- MgMo2S4 in P-1, triclinic: r²SCAN calculated energy gap 0.79 eV
- half-Heusler MnPdTe: r²SCAN formation energy -0.46 eV per atom
- CsTl4BrF4 in R-3m, rhombohedral: r²SCAN+rVV10 mass density 7.55 g/cm³, energy above the convex hull of competing phases 73 meV atom⁻¹, cohesive energy 3.37 eV per atom
- KMnTe2 in I-4m2, tetragonal: r²SCANh calculated energy gap 0.00 eV
- CeNi4B in P6/mmm, hexagonal: r²SCAN bulk modulus B0 170 GPa
- CaC2-type ytterbium dicarbide: r²SCAN max. atomic moment 0.28 μ_B, saturation magnetic polarisation Js 0.07 T, absolute DOS spin polarization at EF 88 %, energy by which FM order is favored over the best competing order 0.0 meV per magnetic atom
- RbYCo2O5 in P4/mmm, tetragonal: r²SCAN+U+rVV10 V/N 12.3 Å^3/atom
- K3BP2 in Immm: PBE formation energy -0.41 eV per atom
- SrMnN2 in I-42d, tetragonal: PBEsol V/N 13.3 Å^3/atom
- CeSi2 in I41/amd: BEEF-vdW mass density 5.44 g/cm³, DOS(EF) 1.64 per eV per atom; vs experiment: density 5.45 g/cm³
- ordered Cs0.5Li0.5HgBr3 in C2/m, monoclinic: r²SCAN+rVV10 net spin moment 0.00 Bohr magnetons per atom
- CsTlPdF6 in F-43m: r²SCAN+rVV10 net spin moment 0.00 Bohr magnetons per atom